Task: estimate the TASK result for Al2 In1 N6 Sc3 (space group No. 156).
Answer: reciprocal of the direction-averaged inverse hole effective mass 0.685 mₑ

Task: estimate the r²SCAN+D3(BJ) result for Cl4 Ga3 O4 Tl1 (space group No. 42).
Answer: reciprocal of the direction-averaged inverse hole effective mass 1.871 mₑ and highest Γ-point phonon frequency of the simulation cell 722.5 cm-1

Task: estimate the rVV10 result for CdPSeS2 (space group C2/m).
Answer: reciprocal of the direction-averaged inverse hole effective mass 0.807 mₑ, VRH shear modulus G 12.18 GPa, polycrystalline Young's modulus (Hill) 31.94 GPa and ν_VRH 0.311

Task: estimate the N12 result for Cs1 O4 Ta1 Tl2 (space group No. 8).
Answer: reciprocal of the direction-averaged inverse hole effective mass 1.712 mₑ

Task: estimate the mTASK result for As2 Br3 Sb1 Sr6 (space group No. 12).
Answer: reciprocal of the direction-averaged inverse hole effective mass 0.967 mₑ

Task: estimate the rev-vdW-DF2 result for In2BP3 (space group I-4m2) (remark: doubtful: the gap is so narrow that the bands may be inverted).
Answer: reciprocal of the direction-averaged inverse hole effective mass 0.124 mₑ

Q: What does GGA-PBEsol give for Ag1 Al1 Mg2 O4 (space group No. 121)?
A: The reciprocal of the direction-averaged inverse hole effective mass is 1.913 mₑ, the VRH shear modulus G is 39.89 GPa, the polycrystalline Young's modulus (Hill) is 108.1 GPa, the elastic stiffness coefficient c11 is 165.5 GPa and the elastic stiffness coefficient c12 is 111.5 GPa.

Q: What does LDA give for As1 O8 Sb1 V2 (space group No. 3)?
A: The reciprocal of the direction-averaged inverse hole effective mass is 1.325 mₑ.

Q: What does GGA-PBEsol give for K2 N4 Ti1 W1 (space group No. 82)?
A: The reciprocal of the direction-averaged inverse hole effective mass is 0.869 mₑ, the VRH shear modulus G is 27.73 GPa, the polycrystalline Young's modulus (Hill) is 71.86 GPa, the elastic stiffness coefficient c11 is 117.3 GPa, the elastic stiffness coefficient c12 is 24.84 GPa and the elastic stiffness coefficient c13 is 42.75 GPa.

Task: estimate the rev-vdW-DF2 result for Al7P6As (space group R3m).
Answer: reciprocal of the direction-averaged inverse hole effective mass 0.455 mₑ

Task: estimate the r²SCAN result for Al2 As1 Ga2 P2 Sb1 (space group No. 35).
Answer: reciprocal of the direction-averaged inverse hole effective mass 0.222 mₑ, highest Γ-point phonon frequency of the simulation cell 408.4 cm-1 and alloy formation enthalpy from the Cmm2 parent compounds Ga2Al2As3Sb and Ga2Al2P3Sb 2.906 meV per atom

Q: What does BLYP give for Cd1 Cs1 Na1 Te2 (space group No. 119)?
A: The reciprocal of the direction-averaged inverse hole effective mass is 0.520 mₑ.